Simulation summary

Task: estimate the GGA-PBEsol result for monoclinic HfN<sub>6</sub>Zr<sub>5</sub> in C2/m (uniaxially strained by +1% along [010]).
Answer: longest Zr bond length in the first coordination shell 2.309 Å and average transverse strain -0.273 %

Q: What does GGA-PBE give for orthorhombic Ge<sub>4</sub>HfTaZr<sub>2</sub> in Pmmm ((010)-plane biaxial strain: -1%)?
A: The longest Zr bond length in the first coordination shell is 2.714 Å and the strain along the (010) plane normal is 0.766 %.

Task: estimate the GGA-PBEsol result for Zr2HfTiO8 in Immm (-0.8% biaxial strain in the (001) plane).
Answer: longest Zr bond length in the first coordination shell 2.108 Å and strain along the (001) plane normal 0.287 %

Task: estimate the PBE+D3(BJ) result for monoclinic C<sub>2</sub>I<sub>2</sub>SrZr in Cm ((001)-plane biaxial strain: +1.6%).
Answer: longest Zr bond length in the first coordination shell 2.672 Å and strain along the (001) plane normal -0.898 %

Task: estimate the DFT-LDA result for monoclinic O<sub>8</sub>Ti<sub>3</sub>Zr in C2/m ((001)-plane biaxial strain: -1%).
Answer: longest Zr bond length in the first coordination shell 2.061 Å and strain along the (001) plane normal 1.267 %

Q: What does GGA-PBEsol give for HfZr2TaMo2 in Imm2 (-3% biaxial strain in the (001) plane)?
A: The longest Zr bond length in the first coordination shell is 3.271 Å and the strain along the (001) plane normal is 3.547 %.

Task: estimate the GGA-PBE result for monoclinic HfO<sub>4</sub>Zr in Pc ((100)-plane biaxial strain: +1.5%).
Answer: longest Zr bond length in the first coordination shell 2.363 Å and strain along the (100) plane normal -0.910 %

Q: What does GGA-PBEsol give for Pb3ZrTi2O9 in Cm (-0.5% biaxial strain in the (001) plane)?
A: The longest Zr bond length in the first coordination shell is 2.286 Å and the strain along the (001) plane normal is 0.292 %.

Task: estimate the GGA-PBEsol result for orthorhombic Nb<sub>3</sub>Zr in Cmmm ((001)-plane biaxial strain: +2.4%).
Answer: longest Zr bond length in the first coordination shell 3.423 Å and strain along the (001) plane normal -3.441 %

Task: estimate the GGA-PBEsol result for orthorhombic Si<sub>4</sub>TiZr in Amm2 (under 8 GPa).
Answer: longest Zr bond length in the first coordination shell 2.932 Å and volume strain ε<sub>V</sub> -5.174 %

Task: estimate the r²SCAN result for monoclinic N<sub>6</sub>Nb<sub>4</sub>TaZr in C2/m ((100)-plane biaxial strain: +1%).
Answer: longest Zr bond length in the first coordination shell 2.265 Å and strain along the (100) plane normal -0.967 %

Task: estimate the GGA-PBE result for polar orthorhombic O<sub>2</sub>Zr (uniaxially strained by -1.6% along [001]).
Answer: longest Zr bond length in the first coordination shell 2.286 Å and average transverse strain 0.365 %

Task: estimate the DFT-LDA result for orthorhombic O<sub>4</sub>TiZr in Cmmm (uniaxially strained by -1.5% along [001]).
Answer: longest Zr bond length in the first coordination shell 2.093 Å and average transverse strain 0.508 %

Q: What does GGA-PBE give for orthorhombic Hf<sub>3</sub>O<sub>8</sub>Zr in Pmm2 ((001)-plane biaxial strain: +1.6%)?
A: The longest Zr bond length in the first coordination shell is 2.092 Å and the strain along the (001) plane normal is -0.592 %.

Task: estimate the GGA-PBE result for beta-Mo<sub>2</sub>O<sub>8</sub>Zr (uniaxially strained by +1% along [100]).
Answer: longest Zr bond length in the first coordination shell 2.368 Å and average transverse strain -0.492 %

Task: estimate the GGA-PBEsol result for orthorhombic Ru<sub>3</sub>Si<sub>3</sub>VZr<sub>2</sub> in Amm2 (uniaxially strained by -1.5% along [100]).
Answer: longest Zr bond length in the first coordination shell 2.985 Å and average transverse strain 0.525 %

Task: estimate the GGA-PBE result for orthorhombic Hf<sub>4</sub>O<sub>15</sub>Pb<sub>5</sub>Zr in Cmm2 ((001)-plane biaxial strain: +1%).
Answer: longest Zr bond length in the first coordination shell 2.222 Å and strain along the (001) plane normal -0.939 %

Task: estimate the GGA-PBEsol result for orthorhombic NbRu<sub>3</sub>Si<sub>3</sub>Zr<sub>2</sub> in Amm2 (uniaxially strained by -2% along [010]).
Answer: longest Zr bond length in the first coordination shell 3.051 Å and average transverse strain 0.692 %

Task: estimate the GGA-PBEsol result for orthorhombic GeSiZr<sub>2</sub> in Pmn2<sub>1</sub>.
Answer: longest Zr bond length in the first coordination shell 2.986 Å

Task: estimate the GGA-PBE result for orthorhombic Co<sub>4</sub>HfSi<sub>4</sub>Zr in Cmmm (uniaxially strained by +3% along [010]).
Answer: longest Zr bond length in the first coordination shell 3.098 Å and average transverse strain -0.782 %

Task: estimate the r²SCAN result for orthorhombic HfO<sub>8</sub>Zr<sub>3</sub> in Amm2 ((001)-plane biaxial strain: -1%).
Answer: longest Zr bond length in the first coordination shell 2.068 Å and strain along the (001) plane normal 0.447 %

Task: estimate the GGA-PBE result for orthorhombic Hf<sub>3</sub>N<sub>4</sub>Zr in Cmmm (uniaxially strained by +1.5% along [001]).
Answer: longest Zr bond length in the first coordination shell 2.317 Å and average transverse strain -0.419 %

Task: estimate the DFT-LDA result for Pb2HfZrO6 in P4/mmm (at 16 GPa) (remark: doubtful).
Answer: longest Zr bond length in the first coordination shell 2.011 Å

Task: estimate the GGA-PBEsol result for HfZr2TaSi4 in Pmmm (at 1.5 GPa).
Answer: longest Zr bond length in the first coordination shell 3.036 Å and volume strain ε<sub>V</sub> -1.143 %

Q: What does GGA-PBE give for ZrVN2 in Pmmm?
A: The longest Zr bond length in the first coordination shell is 2.222 Å.

Task: estimate the GGA-PBEsol result for CuZr in Cmcm (+1% uniaxial strain along [001]).
Answer: longest Zr bond length in the first coordination shell 3.308 Å and average transverse strain -0.333 %

Q: What does GGA-PBEsol give for HfZrTi2O8 in C222 (-1.6% uniaxial strain along [001])?
A: The longest Zr bond length in the first coordination shell is 2.165 Å and the average transverse strain is 0.678 %.

Q: What does GGA-PBEsol give for orthorhombic O<sub>6</sub>Pb<sub>2</sub>TiZr in Pmm2 (uniaxially strained by -1.5% along [100])?
A: The longest Zr bond length in the first coordination shell is 2.370 Å and the average transverse strain is 0.678 %.

Task: estimate the GGA-PBE result for orthorhombic HfNZr in Cmmm.
Answer: longest Zr bond length in the first coordination shell 2.274 Å

Q: What does GGA-PBEsol give for ZrTi3Si3Ge in Pm (+0.8% biaxial strain in the (001) plane)?
A: The longest Zr bond length in the first coordination shell is 2.919 Å and the strain along the (001) plane normal is -0.689 %.

Task: estimate the GGA-PBE result for orthorhombic GeSi<sub>2</sub>Ti<sub>2</sub>Zr in Cmmm (under 15 GPa).
Answer: longest Zr bond length in the first coordination shell 2.924 Å and volume strain ε<sub>V</sub> -10.36 %

Q: What does r²SCAN give for monoclinic MgO<sub>3</sub>Zr in Cm ((001)-plane biaxial strain: -1.2%)?
A: The longest Zr bond length in the first coordination shell is 2.288 Å and the strain along the (001) plane normal is 1.083 %.